Simulation summary

PBE gives a neutral lithium-on-zirconium antisite in BiRh4ZrLi2 (R-3m) (32-atom cell) a density of states within about 0.4 eV of the Fermi level of 0.404 states/eV per atom.
PBEsol predicts that a neutral silicon-on-germanium antisite (next to 2 Si, 5 Ti and 2 Zr) in TiZrSiGe (Pm) (32-atom cell) has a density of states within about 0.4 eV of the Fermi level of 0.415 states/eV per atom.
PBEsol predicts that PtIrGe2(100) surface (Pmn21) (7.4 Å film) has a density of states within about 0.4 eV of the Fermi level of 0.521 states/eV per atom.
PBE gives titanium on the zirconium site in WZrCO (R3m) (1 in 7) a density of states within about 0.4 eV of the Fermi level of 0.320 states/eV per atom.
PBEsol gives AgRu (R-3m) a density of states within about 0.4 eV of the Fermi level of 1.258 states/eV per atom.
PBEsol predicts that neutral argon at an interstitial site in Cu2Th (P6/mmm) (36-atom cell) has a density of states within about 0.4 eV of the Fermi level of 0.699 states/eV per atom.
r2SCAN+D3(BJ) gives Nb substituting for Ti in TiMoS4 (P-6m2) (1 in 4) a density of states within about 0.4 eV of the Fermi level of 0.273 states/eV per atom.
PBE gives phosphorus on the germanium site (next to 4 Ge) in SnGe2 (P-3m1) (1 in 16) a density of states within about 0.4 eV of the Fermi level of 0.144 states/eV per atom.